| crystal | symmetry | system | experimental value | theory | remark | result |
|---|---|---|---|---|---|---|
| TaNbGaC | Pm | - | - | DFT-PBEsol | - | density of states within about 0.2 eV of the Fermi level 0.342 states/eV per atom |
| Er6In2N | #225 | at the lattice parameters of La6In2N | - | DFT-r2SCAN | doubtful | density of states within about 0.2 eV of the Fermi level 1.953 states/eV per atom |
| Al4As3InN2 | #119 | - | - | MS-PBEl | - | density of states within about 0.2 eV of the Fermi level 0.118 states/eV per atom |
| NiSi | #59 | sheared by +1.2% between the [100] and [001] axes | - | OFR2 | - | density of states within about 0.2 eV of the Fermi level 0.272 states/eV per atom; mean Fermi velocity 5.861 10⁵ m/s; energy relative to the unstrained cell 0.599 meV/atom; shear stress 1.428 GPa |
| BiK2O6Ru | #225 | - | - | r2SCAN-L | - | density of states within about 0.2 eV of the Fermi level 0.516 states/eV per atom; spin polarisation near the Fermi level 88.24 %; largest spin moment on one atom 0.712 μB |
| Hf6SnBi2 | P-62m | - | - | r2SCAN+SOC | - | density of states within about 0.2 eV of the Fermi level 0.428 states/eV per atom |
| FeNi4Pt4Ru | #99 | biaxial ε∥ = +0.75%, (110) plane | - | DFT-r2SCAN | - | density of states within about 0.2 eV of the Fermi level 0.980 states/eV per atom; spin polarisation near the Fermi level -42.10 %; largest spin moment on one atom 3.125 μB |
| MoS2 | R-3m | - | MoS2 (phase not stated): Young's modulus = 270 GPa (ultrathin 2D layer) | r2SCAN+D3(BJ) | - | density of states within about 0.2 eV of the Fermi level 0.410 states/eV per atom; mean Fermi velocity 3.953 10⁵ m/s; shear modulus (Hill average) 40.62 GPa; Young's modulus (Hill average) 95.47 GPa; elastic constant C11 174.4 GPa; elastic constant C12 -2.13 GPa |
| FeGe2SeTe2 | #71 | - | - | DFT-PBEsol | not the ground state | density of states within about 0.2 eV of the Fermi level 0.963 states/eV per atom; spin polarisation near the Fermi level -66.89 %; largest spin moment on one atom 2.966 μB |
| Ti2CrIr2NiAl2 | P-4m2 | on the lattice of Ti2CrIr2NiGa2 | - | DFT-PBEsol | - | density of states within about 0.2 eV of the Fermi level 0.544 states/eV per atom; spin polarisation near the Fermi level -32.50 %; largest spin moment on one atom 1.410 μB; magnetocrystalline anisotropy (positive for an easy axis) -0.053 meV/atom; magnetocrystalline anisotropy per volume (positive for an easy axis) -0.634 MJ/m³; orbital moment of the most magnetic element 0.034 μB |
| MoSi2Ta3 | #42 | - | - | DFT-r2SCAN | - | density of states within about 0.2 eV of the Fermi level 0.726 states/eV per atom |
| Ba2IrO4 | #139 | biaxial ε∥ = +1%, (001) plane | - | DFT-PBEsol | - | density of states within about 0.2 eV of the Fermi level 0.548 states/eV per atom; energy relative to the unstrained cell 2.567 meV/atom; mean in-plane stress, positive in tension 2.869 GPa |